PBEsol run on NiCa2N2 in C2/m finished: bulk modulus = 81 GPa
PET-MAD-S 1.6+D3(BJ) (machine-learned potential) run on LaBaTe2F in P4/nmm finished: bulk modulus = 41 GPa
PBEsol run on Fe2UP2 in P4/nmm finished: bulk modulus = 231 GPa
SevenNet-0 (machine-learned potential) run on SnTi2 in P63/mmc finished: bulk modulus = 112 GPa
PET-MAD-S 1.6 (machine-learned potential) run on ordered Sn2Te2.5S0.5 in C2/m (remark: doubtful: it relaxed to a cell whose proportions differ from the given one's by over 8%) finished: bulk modulus = 28 GPa
SevenNet-0 (machine-learned potential) run on ZnLa3N in P4/mmm finished: bulk modulus = 52 GPa
PBEsol run on LaKF4 in P4/mmm, on the lattice of LaAgF4 finished: bulk modulus = 83 GPa
PET-OMat-S (machine-learned potential) run on Al3Mn4Ti2 in P-3m1 finished: bulk modulus = 146 GPa
PET-OMat-S (machine-learned potential) run on Ba2MgAs2 in Cmc21 finished: bulk modulus = 34 GPa
r2SCAN run on AuMo3 in Pm-3n finished: bulk modulus = 258 GPa
r2SCAN run on IrMoTaSc in F-43m finished: bulk modulus = 209 GPa
rVV10 run on orthorhombic chromium(II) iodide finished: bulk modulus = 19 GPa
MACE-MPA-0 (machine-learned potential) run on RuAgNaCl6 in P312 finished: bulk modulus = 14 GPa
PBEsol run on U2N2Te in P-3m1 finished: bulk modulus = 125 GPa
PET-OMat-S+D3(BJ) (machine-learned potential) run on LuSeCl in Pmmn finished: bulk modulus = 30 GPa
Stillinger-Weber (force field) run on HgZn3S2Se2 in Pmm2 finished: bulk modulus = 70 GPa
LDA run on NiCo2Mn in P4/mmm (remark: not the ground state; doubtful) finished: bulk modulus = 304 GPa
PET-OMat-S (machine-learned potential) run on Co4FeTa in F-43m finished: bulk modulus = 184 GPa
PET-MAD-S 1.6 (machine-learned potential) run on AuPt3As8 in R-3 finished: bulk modulus = 118 GPa
PBEsol run on Ag2B2S2TeSe in C2 finished: bulk modulus = 80 GPa
r2SCAN run on CoAgRb2Cl6 in P-3m1 finished: bulk modulus = 13 GPa
PBEsol run on Ni4ZrS4 in I-42m finished: bulk modulus = 116 GPa
r2SCAN+D3(BJ) run on WVS2Se2 in P-3m1 finished: bulk modulus = 54 GPa
MACE-MPA-0 (machine-learned potential) run on BiBaS3 in P-1 finished: bulk modulus = 40 GPa